First-principles data

V₂WGe₂ (vanadium tungsten germanide) (P4/mbm)
functional: DFT (PBEsol)
wavenumber of the lowest-lying optical phonon at the Brillouin zone centre (negative if imaginary): 70.95 cm^-1

XeF₂ (I4/mmm), at 2 GPa
functional: MACE-MPA-0+D3(BJ) (machine-learned potential)
wavenumber of the lowest-lying optical phonon at the Brillouin zone centre (negative if imaginary): 164.8 cm^-1

Au₃Cu₃P₂S₈ (P1)
functional: PET-OMat-S (machine-learned potential)
wavenumber of the lowest-lying optical phonon at the Brillouin zone centre (negative if imaginary): 27.19 cm^-1

Fe-Al compound Fe₅Al₂ (R3̄m)
functional: SevenNet-0 (machine-learned potential)
wavenumber of the lowest-lying optical phonon at the Brillouin zone centre (negative if imaginary): 134.4 cm^-1

Mg₂SnBeSe₄ (magnesium tin beryllium selenide) (C2/m)
functional: PET-OMat-S+D3(BJ) (machine-learned potential)
wavenumber of the lowest-lying optical phonon at the Brillouin zone centre (negative if imaginary): -171.3 cm^-1

Zr₅O₈ (zirconium oxide) (R3̄m)
functional: MACE-MPA-0 (machine-learned potential)
remark: doubtful: it relaxed to a cell whose proportions differ from the given one's by over 8%
wavenumber of the lowest-lying optical phonon at the Brillouin zone centre (negative if imaginary): -38.41 cm^-1

Cd₆S₅Te (R3)
functional: PET-OMat-S (machine-learned potential)
wavenumber of the lowest-lying optical phonon at the Brillouin zone centre (negative if imaginary): 38.82 cm^-1

Zn-Fe-Ir compound ZnFeIr₂ (Fm3̄m)
functional: DFT (PBEsol)
wavenumber of the lowest-lying optical phonon at the Brillouin zone centre (negative if imaginary): 149.8 cm^-1